First-principles data

When Ru(acac)3 adsorbed on Ru(0001) precovered with 3.1 C2H5 per nm² (1.59 nm² cell, acac: acetylacetonate) is calculated with rev-vdW-DF2, the shortest bond from adsorbate H to surface Ru is 1.97 Å, the shortest bond from adsorbate O to surface Ru is 2.09 Å, the shortest bond from adsorbate C to surface Ru is 2.19 Å, the longest C-C bond length within the adsorbate is 1.52 Å, the longest Ru-O bond length within the adsorbate is 2.09 Å and the longest C-O bond length within the adsorbate is 1.42 Å.